First-principles data

1. Ag₄TiTe₄ [No. 121], -4.5% (110) biaxial strain: PBEsol mean atomic volume 26.7 Å³ per atom